Simulation summary

With r2SCAN, we obtain for amorphous Hf52Al39Zr9 oxynitride with 41% N (remark: a learned potential made the glass) a static relative permittivity εr of 16.8.

Calculations on amorphous 59.6ZnO·28.1SnO₂·8.4Ga₂O₃·3.9In₂O₃ with r²SCAN with HSE06's shift (remark: a learned potential made the glass) yield a refractive index (633 nm) of 2.054.